DFT results

GGA-PBEsol predicts that the (100) BaGeIn₂Si surface (I4mm) (slab thickness = 4.6 Å) has an E_surf of 0.57 J m⁻².